compound, case, theory, remark, Bader charge of the reacting Mo atom at the transition state [e], Bader charge of the reacting C atom at the transition state [e], Bader charge of the reacting Cl atom at the transition state [e]
"monolayer MoS2, with one top S in 16 missing", "etch step CH3Cl(g) → CH3 (near the surface, with no covalent bond to it) + Cl (on 3 Mo) (CH3Cl breaking its C-Cl bond), 1.40 nm² cell", r2SCAN+rVV10, charges from the smooth valence density, 1.22, -0.14, -0.42